Computed values

F at an O vacancy near the interface of Al-doped HfO2/SiO2 on Si(001), 0.5 Å into the amorphous SiO2 from interface 2, the first interface of SiO2 with HfO2 by TASK (remark: one site in one model; one charge is only metastable; includes a wider rearrangement of the stack; the same calculation in HSE06 missed its lab check) → trap energy ET − EV for the +1/0 transition, referenced to the Si valence band 1.74 eV
silicon vacancy (V_Si) in the vicinity of the Si(001)-Si4O5N2 interface, 3.4 Å into the Si from interface 1 by HSE06 hybrid DFT (remark: one site in one model; one charge is only metastable; the defect moves or rebonds away from this site; a nearby site is lower; a lower state of another sort isn't counted; this method missed its lab check) → trap energy ET − EV for the -2/-3 transition, referenced to the Si valence band 1.37 eV